Simulation summary

CrMnPt6 in P4/mmm, no. 123 (-2% biaxial strain in the (110) plane) was studied in r2SCAN, where its net spin moment equals 0.94 μ_B/atom. γ-MnS in P63mc, no. 186 (at 1.5 GPa) was studied in PBEsol+SOC (remark: not the ground state), where its net spin moment equals 2.40 μ_B/atom. CaFeSb2O6 in R3, no. 146 was studied in HSE06, where its net spin moment equals 0.40 μ_B/atom. Fe7InN2 in Fm-3m, no. 225 (+1.5% biaxial strain in the (001) plane, other dimensions held) was studied in HISS (remark: doubtful), where its net spin moment equals 1.81 μ_B/atom. RbCrSe2 in R-3m, no. 166 (spins 90° spiral) was studied in LDA, where its net spin moment equals 0.00 μ_B/atom. Within AM05, Fe3Pt in Pm-3n (spins up-up-down) is found to have a net spin moment of 0.83 μ_B/atom. In experiments on Fe3Pt (Cu3Au (L1_2) type, ordered, Pm-3m), the saturation moment per atom is 2.2 μB (extrapolated to 0 K, magnetization). Within r2SCAN, Na3PuO4 in Fmmm, no. 69 is found to have a net spin moment of 0.38 μ_B/atom. CoCu5 in P2/m, no. 10 was studied in r2SCAN, where its net spin moment equals 0.29 μ_B/atom. NpBr3 in P63/m was studied in WC, where its net spin moment equals 1.00 μ_B/atom. Within r2SCAN, Ti3Cu4 in I4/mmm, no. 139 (+1.5% uniaxial strain along [110]) is found to have a net spin moment of 0.07 μ_B/atom. Within r2SCAN, MnNi6Zn in P-6m2, no. 187 (-1.2% uniaxial strain along [1-100]) is found to have a net spin moment of 0.89 μ_B/atom. HfTiCoSi2 in I-4m2 was studied in PBEsol, where its net spin moment equals 0.21 μ_B/atom. Within PBEsol+SOC, GdAgOSe in P4/nmm, no. 129 (+1.5% biaxial strain in the (001) plane) is found to have a net spin moment of 1.74 μ_B/atom. rhombohedral BiFeO3 in R3c (+3.6% shear strain between [1-100] and [11-20]) was studied in r²SCAN0, where its net spin moment equals 0.00 μ_B/atom. Experimentally, BiFeO3 (perovskite) has a saturation moment per atom of 0.01 μB (in a saturating field, 5 K, weak ferromagnetism of canted antiferromagnet, epitaxial film, SQUID magnetometry). Within PBEsol, Cs2NaMnH6 in P-3m1 (-1.5% biaxial strain in the (0001) plane) is found to have a net spin moment of 0.20 μ_B/atom. LuVO3 perovskite (at 15 GPa) was studied in OFR2, where its net spin moment equals 0.40 μ_B/atom. Within vdW-DF-cx, Co4Ni in Immm, no. 71 (+1% biaxial strain in the (100) plane) is found to have a net spin moment of 1.40 μ_B/atom. Within HSE06+D3, CuAs2O6 in P-1, no. 2 is found to have a net spin moment of 0.11 μ_B/atom. MnAl in Pm-3m, no. 221 (spins up-up-down-down) was studied in HSE06, where its net spin moment equals 0.00 μ_B/atom. Fe2AlGe in Pmmm (P4/mmm order with 33% unlike pairs) was studied in vdW-DF2, where its net spin moment equals 0.00 μ_B/atom. MnCu2Zn in P4/mmm, no. 123 (-1.5% biaxial strain in the (001) plane, other dimensions held) was studied in HSE06, where its net spin moment equals 0.00 μ_B/atom. Within r2SCAN, Co3PtAl2 in Cm, no. 8 is found to have a net spin moment of 0.78 μ_B/atom. CuTiF6 in P-31c, no. 163 was studied in PBEsol, where its net spin moment equals 0.12 μ_B/atom. Ag2Cr3TaS8 in R-3m, no. 166 (spins parallel) was studied in sX-LDA, where its net spin moment equals 0.64 μ_B/atom.